First-principles data

SevenNet-0 (machine-learned potential) run on TaNbO₅ [P2/m], -0.5% (100) biaxial strain finished: volume per atom = 12.8 Å³ per atom
DFT (r2SCAN) run on LuInTa₂O₈ [P2] finished: calculated minimum vertical band gap = 4.342 eV
PBE+D4 run on In4Te2SeS [P3m1] (remark: doubtful: it includes the strain energy of another functional's geometry) finished: formation energy from the elements = -0.39 eV/atom
PET-OMat-S (machine-learned potential) run on Ag₂Sn₃ [P3̄m1] (remark: doubtful: it relaxed to a cell whose proportions differ from the given one's by over 8%) finished: volume per atom = 25.1 Å³ per atom